First-principles data

At the r2SCAN-D4//ωB97X-D3(BJ) level, the Al(C2H5)2(CH3)···Zn(C2H5)(CH3) product complex formed by gas-phase ligand exchange between Al(C2H5)(CH3)2 and Zn(C2H5)2 (singlet) (remark: not checked against measurements) shows an enthalpy at 298 K with respect to the infinitely separated reactants of -57.9 kJ/mol.
At the ωB97M-V//ωB97X-D3(BJ) level, the reactant complex of the gas-phase protolysis Hf(NH2)Cl3 + NH3 → Hf(NH2)2Cl2 + HCl (singlet) (remark: not checked against measurements) shows an enthalpy at 298 K with respect to the infinitely separated reactants of -93.3 kJ/mol.
According to PBE0-D3(BJ)//ωB97X-D3(BJ), the reactant complex of the gas-phase ligand exchange InF3 + BCl3 → InClF2 + BCl2F (singlet) (remark: not checked against measurements) has an enthalpy at 298 K with respect to the infinitely separated reactants of -36.7 kJ/mol.
According to ωB97M-V//ωB97X-D3(BJ), the Ti(CH3O)Cl3···CH3OH precursor complex on the gas-phase protolysis pathway to Ti(CH3O)2Cl2 + HCl (singlet) (remark: not checked against measurements) has an enthalpy at 298 K with respect to the infinitely separated reactants of -53.6 kJ/mol.
At the r2SCAN-D4//ωB97X-D3(BJ) level, the gas-phase HfH3(CH3O)···AlH3 adduct formed prior to ligand exchange to HfH4 and AlH2(CH3O) (singlet) (remark: not checked against measurements) shows an enthalpy at 298 K with respect to the infinitely separated reactants of -177.2 kJ/mol.
According to PBE0-D3(BJ)//ωB97X-D3(BJ), an intermediate of the gas-phase ligand exchange RhCl(CO)2 + Ga(CH3)3 → Rh(CH3)(CO)2 + Ga(CH3)2Cl (singlet, with both the old and the new bonds) (remark: not checked against measurements) has an enthalpy at 298 K with respect to the infinitely separated reactants of -132.9 kJ/mol.
At the PW6B95-D3(BJ)//ωB97X-D3(BJ) level, the product complex of the gas-phase abstraction SiH(N(CH3)2)3 + O → Si(N(CH3)2)3 + OH (triplet) (remark: not checked against measurements) shows an enthalpy at 298 K with respect to the infinitely separated reactants of -59.4 kJ/mol.
At the PW6B95-D3(BJ)//ωB97X-D3(BJ) level, the product complex of the gas-phase protolysis ScCp2Cl + HBr → ScCp2Br + HCl (singlet) (remark: not checked against measurements) shows an enthalpy at 298 K with respect to the infinitely separated reactants of -49.4 kJ/mol.
According to ωB97M-V//ωB97X-D3(BJ), the reactant complex of the gas-phase abstraction TiCpCl3 + SiCl3 → TiCpCl2 + SiCl4 (doublet) (remark: not checked against measurements) has an enthalpy at 298 K with respect to the infinitely separated reactants of -21.4 kJ/mol.
At the r2SCAN-D4//ωB97X-D3(BJ) level, the pre-addition complex of RuOF4 with N2H4 en route to Ru(NH2NH)(OH)F4 in the gas phase (singlet) (remark: not checked against measurements) shows an enthalpy at 298 K with respect to the infinitely separated reactants of -131.2 kJ/mol.
At the r2SCAN-D4//ωB97X-D3(BJ) level, the GaBrF2···BBr2F product complex formed by gas-phase ligand exchange between GaF3 and BBr3 (singlet) (remark: not checked against measurements) shows an enthalpy at 298 K with respect to the infinitely separated reactants of -139.6 kJ/mol.
According to ωB97M-V//ωB97X-D3(BJ), the product complex of the gas-phase ligand exchange Sc(MeCp)3 + Al(CH3)3 → Sc(MeCp)2(CH3) + Al(MeCp)(CH3)2 (singlet) (remark: not checked against measurements) has an enthalpy at 298 K with respect to the infinitely separated reactants of -65.0 kJ/mol.
At the PBE0-D3(BJ)//ωB97X-D3(BJ) level, the reactant complex of the gas-phase addition W((CH3)3CN)2(N(CH3)2)2 + CH3OH → W((CH3)3CNH)((CH3)3CN)(N(CH3)2)2(CH3O) (singlet) (remark: not checked against measurements) shows an enthalpy at 298 K with respect to the infinitely separated reactants of -27.4 kJ/mol.
According to r2SCAN-D4//ωB97X-D3(BJ), the reactant complex of the gas-phase ligand exchange Hf(CH3)2I2 + Al(CH3)3 → Hf(CH3)3I + Al(CH3)2I (singlet) (remark: not checked against measurements) has an enthalpy at 298 K with respect to the infinitely separated reactants of -68.3 kJ/mol.
According to PBE0-D3(BJ)//ωB97X-D3(BJ), the product complex of the gas-phase protolysis Al(CH3CH(CH3)O)(CH3)2 + CH3C(O)OH → Al(CH3C(O)O)(CH3)2 + CH3CH(CH3)OH (singlet) (remark: not checked against measurements) has an enthalpy at 298 K with respect to the infinitely separated reactants of -157.8 kJ/mol.
At the PW6B95-D3(BJ)//ωB97X-D3(BJ) level, the reactant complex (RC) for RhF6 + HN(CH3)2 → Rh(N(CH3)2)F5 + HF (protolysis, gas phase) (quartet) (remark: not checked against measurements) shows an enthalpy at 298 K with respect to the infinitely separated reactants of -262.3 kJ/mol.
At the PBE0-D3(BJ)//ωB97X-D3(BJ) level, an intermediate of the gas-phase ligand exchange MoCp2Cl2 + AlH3 → MoHCpCl2 + AlH2Cp (singlet, with both the old and the new bonds) (remark: not checked against measurements) shows an enthalpy at 298 K with respect to the infinitely separated reactants of -13.9 kJ/mol.
At the PW6B95-D3(BJ)//ωB97X-D3(BJ) level, the reactant complex of the gas-phase protolysis WHCp2I + HI → WCp2I2 + H2 (singlet) (remark: not checked against measurements) shows an enthalpy at 298 K with respect to the infinitely separated reactants of -23.0 kJ/mol.
According to ωB97M-V//ωB97X-D3(BJ) (ωB97X-V for some structures), the product complex of the gas-phase ligand exchange MoO2(C2H5)Br + Zn(C2H5)2 → MoO2(C2H5)2 + Zn(C2H5)Br (singlet) (remark: not checked against measurements) has an enthalpy at 298 K with respect to the infinitely separated reactants of -114.1 kJ/mol.
At the r2SCAN-D4//ωB97X-D3(BJ) level, the Hf(CH3O)4···Cl pre-reaction complex for gas-phase abstraction leading to Hf(CH3O)3(HCHO) + HCl (doublet) (remark: not checked against measurements) shows an enthalpy at 298 K with respect to the infinitely separated reactants of -111.2 kJ/mol.
At the ωB97M-V//ωB97X-D3(BJ) level, the HfH4···SiH3F product complex formed by gas-phase ligand exchange between HfH3F and SiH4 (singlet) (remark: not checked against measurements) shows an enthalpy at 298 K with respect to the infinitely separated reactants of 78.6 kJ/mol.
According to PBE0-D3(BJ)//ωB97X-D3(BJ), the complex between the products Rh(CH2CHCH2)2(CH3CH2O) and CH3CHCH2 of the gas-phase Rh(CH2CHCH2)3 + CH3CH2OH protolysis (singlet) (remark: not checked against measurements) has an enthalpy at 298 K with respect to the infinitely separated reactants of -2.9 kJ/mol.
At the r2SCAN-D4//ωB97X-D3(BJ) level, the gas-phase TaF5···Ga(CH3)3 adduct formed prior to ligand exchange to Ta(CH3)F4 and Ga(CH3)2F (singlet) (remark: not checked against measurements) shows an enthalpy at 298 K with respect to the infinitely separated reactants of -28.1 kJ/mol.
According to ωB97M-V//ωB97X-D3(BJ), the reactant complex of the gas-phase protolysis Rh(C2H4)2(acac) + PH3 → Rh(C2H4)2(PH2) + Hacac (singlet; Hacac: acetylacetone (enol), acac: acetylacetonate) (remark: not checked against measurements) has an enthalpy at 298 K with respect to the infinitely separated reactants of -38.6 kJ/mol.